Simulation summary

Task: estimate the HSE06 result for a Si dangling bond (backed by two Si and one Ge, a centre of the Pb family) with added NH2 near the interface of SiO2 on Si0.75Ge0.25(001) strained to Si (0.9 Å into the Si0.75Ge0.25 from interface 1) (remark: one site in one model; shallow levels aren't counted; a lower structure may be missing).
Answer: stable charge state for E$_{F}$ from E$_{V}$ to E$_{C}$ in Si$_{0.75}$Ge$_{0.25}$ 0.00 e